{"compound": "the gas-phase dissociation AlH2(OH2) → AlH2 + H2O", "method": "PBE0-D3(BJ)//ωB97X-D3(BJ)", "remark": "not checked against measurements", "D_0 [eV]": 0.63}
{"compound": "bare tungsten(110)", "system": "tetrakis(dimethylamido)hafnium adsorbed on a full inhibitor layer of 1,2,4-triazole (bound by triazole → C2H3N3*; 2.7 per nm²), 1.48 nm² cell", "method": "transition-state theory on rev-vdW-DF2//r²SCAN+rVV10", "remark": "not checked against measurements; with estimated vibrations", "Arrhenius E_a for molecular desorption at 250 °C [eV]": 1.23, "log10 of the rate coefficient for molecular desorption in s⁻¹ at 150 °C": 9.0, "log10 of the rate coefficient for molecular desorption in s⁻¹ at 250 °C": 11.8}
{"compound": "zinc-blende GaSb", "system": "magnesium incorporated on the gallium sublattice, charge -1, no free-carrier scattering, 1e20 defects/cm³", "method": "r²SCAN + T-matrix and Boltzmann transport", "remark": "this method missed its lab check on dopants that give free carriers; the defect's scattering is probably a little low", "average inverse phonon lifetime due to defects at 0.5 THz [ns⁻¹]": 0.076, "average inverse phonon lifetime due to defects at 1 THz [ns⁻¹]": 2.0, "average inverse phonon lifetime due to defects at 1.5 THz [ns⁻¹]": 31, "average inverse phonon lifetime due to defects at 2 THz [ns⁻¹]": 26, "average inverse phonon lifetime due to defects at 3 THz [ns⁻¹]": 4.0}
{"compound": "SiH3F* → SiH2F* + H* on Mo(111)", "method": "rev-vdW-DF2", "remark": "not checked against measurements", "Δ_rE for separately adsorbed species [eV]": -1.56}
{"compound": "reaction Zn(hfac)* → Zn* + hfac* on Ru(0001)", "system": "hfac: hexafluoroacetylacetonate", "method": "r²SCAN+rVV10//rev-vdW-DF2", "remark": "the same calculation in rev-vdW-DF2 missed its lab check; the saddle has no imaginary mode on a rigid slab; an earlier saddle may be higher", "activation barrier relative to the adsorbed reactant [eV]": 0.24}
{"compound": "gas-phase dissociative electron attachment e⁻ + InH(NEt2) → In(NEt2)⁻ + H", "method": "ωB97M-V//ωB97X-D3(BJ)", "remark": "not checked against measurements", "0 K thermochemical threshold energy [eV]": 1.01}
{"compound": "cubic TiN", "space_group": "Fm-3m", "system": "random distribution of Si on the Ti sublattice, 12.0 per 100 lattice sites, or 24% of the Ti sites", "method": "PBEsol", "RMS atomic displacement from lattice sites [Å]": 0.15, "largest principal strain against the perfect crystal at equal volume (in any cell, uncertain by up to 2 points) [%]": 0.4}
{"compound": "a-Si3N4 with 4.3 NH2/nm² and 4.3 NH/nm²", "system": "reaction [C2H3O2]* + Ru(EtCp)(NC4H4) → EtCp* + [C2H3O2]Ru(NC4H4) (Ru(EtCp)(NC4H4) = (ethylcyclopentadienyl)(pyrrolyl)ruthenium) at a full inhibitor layer of acetic acid (bound by AcOH + NH2* → C2H3O2* + NH3; 4.3 per nm²), 1.16 nm² cell", "method": "ωB97M-V//r²SCAN+rVV10", "remark": "not checked against measurements; from a constrained structure, not a true saddle; its edge-sharing tetrahedra may be unusually reactive; one patch of a glass that a learned potential made; the slab has a lower form", "energy of the transition state with respect to the separated reactants [eV]": 4.65, "activation energy E_a referenced to the adsorbed state [eV]": 5.64}
{"compound": "gas-phase EI fragmentation VO2 + e⁻ → [VO]⁺ + O + 2e⁻", "method": "ωB97M-V//ωB97X-D3(BJ)", "remark": "not checked against measurements; unsure, as CCSD(T) disagrees", "0 K thermochemical threshold energy [eV]": 12.56}
{"compound": "hfac ligand transfer from BH2OC(CF3)(CHC(CF3)(O))* to the Rh(111) surface to give BH2*", "system": "hfac: hexafluoroacetylacetonate", "method": "optB88-vdW//rev-vdW-DF2", "remark": "not checked against measurements; a bond is so stretched that an adsorbate may be little more than its pieces", "Δ_rE for separately adsorbed species [eV]": 0.16}
{"compound": "orthorhombic BaCd2", "space_group": "Imma", "system": "r2SCAN structure, axes a < b < c", "method": "r²SCAN with spin–orbit coupling", "⟨v_F⟩ [×10⁵ m/s]": 4.98}
{"compound": "substitutional Ta–S vacancy complex, with Ta at the Mo site, in freestanding monolayer 2H-MoS2", "method": "r²SCAN+rVV10", "preferred charge state when the Fermi level lies at the middle of the band gap [e]": -1}
{"compound": "w-Al0.67Sc0.33N(0001) capacitor (Al(111) electrodes, shorted, V = 0)", "system": "8 cation planes thick, ordered alloy with zigzag chains of the rarer cation, fcc Al strained to fit the film, abrupt single-domain model, with 1/3 O added for each outermost cation at its top interface, polarized toward the top interface", "method": "LDA on r²SCAN+rVV10 geometries", "remark": "not checked against measurements; an electrode reconstructed", "normal component of the electric field within the film (negative if directed against the polarisation) [MV/cm]": -0.7}
{"compound": "GaP", "space_group": "F-43m", "system": "Ge on P's site at the coherent twin boundary on (111), a rotation twin, charge -1", "method": "HSE06 on r²SCAN geometries (VASP)", "remark": "not checked against measurements; uncertain by about 0.005 eV from the potential step across the fault", "dopant segregation energy at the site closest to the fault plane, taken from the side of the polar fault with the lower dopant energy, negative values meaning segregation is favored [eV]": 0.001, "dopant segregation energy at the most favorable site near the fault, taken from the side of the polar fault with the lower dopant energy, negative values meaning segregation is favored [eV]": 0.000}
{"compound": "InGaZnO4 (amorphous, bare surface)", "system": "C atom (in C2H6N; bonded to 3 H and N; one of 2 alike) of the adsorbed product of the step Ta(NMe2)5 → Ta(NMe2)4* + NMe2*, coverage 0.86 per nm²", "method": "r²SCAN ΔSCF on r²SCAN+rVV10 geometries", "remark": "its lab check passed, but had no case like this; one small patch, and a learned potential made the glass; the product may have lower forms", "C 1s core-level binding energy (CLBE, from the surface's pre-adsorption vacuum level, aligned to one measured peak) [eV]": 291.08}
{"compound": "tetragonal MoSi2", "space_group": "I4/mmm", "system": "Zr substituting for Mo at the (110) stacking fault, with a shift of 1/4[1-11]", "method": "PBEsol on r²SCAN geometries", "remark": "not checked against measurements", "segregation energy at the site closest to the fault plane (negative = bound) [eV]": -0.166, "segregation energy at the lowest-energy site near the fault (negative = bound) [eV]": -0.239}